DFT results

Q: What does r²SCAN + transition-state theory with r²SCAN vibrations give for Ni vacancy in NiSi in Pnma (remark: this method missed its lab check on diffusion in compounds; a lower path may exist)?
A: The log10 of the defect's own diffusion coefficient in cm²/s at 300 °C (along a) is -22.3.

Task: estimate the r²SCAN + transition-state theory with r²SCAN vibrations result for V_Ti-V_Si divacancy in Ti5Si3 in P63/mcm, hexagonal (remark: this method missed its lab check on diffusion in compounds; uses lower magnetic states in which it wasn't relaxed).
Answer: log10 of the defect's own diffusion coefficient in cm²/s at 300 °C (in the basal plane) -20.3

Task: estimate the RPBE + transition-state theory with r²SCAN vibrations result for the Al vacancy on Al-terminated D022 Al3Hf(001) (top atoms shifted to the lowest form found in the cut's own cell) (remark: the same calculation in r2SCAN missed its lab check on pure metals' adatoms).
Answer: log10 of the defect's own diffusion coefficient in cm²/s at 300 °C -5.8, log10 of the surface mass-transport diffusivity δD in cm³/s at 100 °C (stoichiometric crystal) -18.9, log10 of the surface mass-transport diffusivity δD in cm³/s at 300 °C (stoichiometric crystal) -15.9 and log10 of the surface mass-transport diffusivity δD in cm³/s at 400 °C (stoichiometric crystal) -15.1

Task: estimate the PBEsol + transition-state theory with r²SCAN vibrations result for the Al adatom on a CsCl-type ScAl(100) surface whose outermost layer is aluminum (ideal cut, lowest-energy termination) (remark: the same calculation in r2SCAN missed its lab check on pure metals' adatoms).
Answer: log10 of the defect's own diffusion coefficient in cm²/s at 300 °C -4.9, log10 of the surface mass-transport diffusivity δD in cm³/s at 100 °C (stoichiometric crystal) -26.6, log10 of the surface mass-transport diffusivity δD in cm³/s at 300 °C (stoichiometric crystal) -20.3 and log10 of the surface mass-transport diffusivity δD in cm³/s at 400 °C (stoichiometric crystal) -18.6

Q: What does PBEsol + transition-state theory with r²SCAN vibrations give for a single Zr adatom on L12-Al3Zr(111) with mixed Al/Zr termination (ideal cut) (remark: the same calculation in r2SCAN missed its lab check on pure metals' adatoms; its lowest form is Zr on Al's site plus Al adatom; uses lower magnetic states in which it wasn't relaxed)?
A: The log10 of the defect's own diffusion coefficient in cm²/s at 300 °C is -8.4, the log10 of the surface mass-transport diffusivity δD in cm³/s at 100 °C (stoichiometric crystal) is -54.4, the log10 of the surface mass-transport diffusivity δD in cm³/s at 300 °C (stoichiometric crystal) is -38.6 and the log10 of the surface mass-transport diffusivity δD in cm³/s at 400 °C (stoichiometric crystal) is -34.3.

Q: What does r²SCAN + transition-state theory with r²SCAN vibrations give for the Lu adatom on Lu-terminated C15 Al2Lu(100) (ideal cut, lowest-energy termination) (remark: this method missed its lab check on pure metals' adatoms; its lowest form is Lu on Al's site plus Al adatom; uses lower magnetic states in which it wasn't relaxed; this ideal face wouldn't be stable in equilibrium)?
A: The log10 of the defect's own diffusion coefficient in cm²/s at 300 °C (along the faster of two perpendicular surface axes) is -11.8, the log10 of the surface mass-transport diffusivity δD in cm³/s at 100 °C (along the faster of two perpendicular surface axes, stoichiometric crystal) is -30.9, the log10 of the surface mass-transport diffusivity δD in cm³/s at 300 °C (along the faster of two perpendicular surface axes, stoichiometric crystal) is -23.6 and the log10 of the surface mass-transport diffusivity δD in cm³/s at 400 °C (along the faster of two perpendicular surface axes, stoichiometric crystal) is -21.5.

Task: estimate the RPBE + transition-state theory with r²SCAN vibrations result for the point defect Ni_i in Ni5Al3 in Cmmm, orthorhombic (with the a axis shorter than b) (remark: the same calculation in r2SCAN missed its lab check on diffusion in compounds).
Answer: log10 of the defect's own diffusion coefficient in cm²/s at 300 °C (along c) -5.7

Task: estimate the PBEsol + transition-state theory with r²SCAN vibrations result for Zr_Si-V_Si pair in ZrSi in Cmcm, orthorhombic (remark: the same calculation in r2SCAN missed its lab check on diffusion in compounds).
Answer: log10 of the defect's own diffusion coefficient in cm²/s at 300 °C (along a) -35.9